Si2Cl6 adsorbate on CoSi2(111), Si-terminated was studied in r²SCAN+rVV10//rev-vdW-DF2 (remark: the same calculation in rev-vdW-DF2 missed its lab check), where its surface binding energy of the adsorbate, E_b (negative if bound) equals -0.51 eV and its formation energy w.r.t. HCl(g) + SiH4(g) + H2(g) equals -5.43 eV.